Calculated properties

crystal, space group, method, bulk modulus [GPa], measured
W3Pt2Ni, P4/mmm, HSE06, 317, -
ordered Hg0.25Zn0.75Se0.5Te0.5, "Pmm2, orthorhombic", r2SCAN, 54, -
Zn6Ni5Mn, "Immm, orthorhombic", r2SCAN, 153, -
Ca2PH, "P4/nmm, tetragonal", PBEsol, 55, -
ordered Ge0.2Si0.8, "I4_1/amd, tetragonal", r2SCAN, 92, -
Au9CoAg2, "C2/m, monoclinic", EAM (force field), 163, -
Hf2N2Se, "P6_3/mmc, hexagonal", PET-OMat-S (machine-learned potential), 163, -
IrTa7, "Pm-3, cubic", r2SCAN, 230, -
HgAt2, "I-42d, tetragonal", HSE06, 5, -
Zr2Sn2FeCo, P4212, PET-OMat-S (machine-learned potential), 110, -
ZnIr2Co, "P4mm, tetragonal", PBEsol, 242, -
IrRhSrGe2, "I-4m2, tetragonal", PET-MAD-S 1.6 (machine-learned potential), 86, -
Al2CoLu, "Cmcm, orthorhombic", r2SCAN, 105, -
B2 uranium monoarsenide, -, rVV10, 93, "bulk modulus = 121.6 GPa (8-coordinate, high-pressure phase)"
Pt3PdNi4, Pmm2, MACE-MPA-0 (machine-learned potential), 211, -
ordered RbZn0.5Hg0.5F3, "Fm-3m, cubic", PET-MAD-S 1.6 (machine-learned potential), 69, -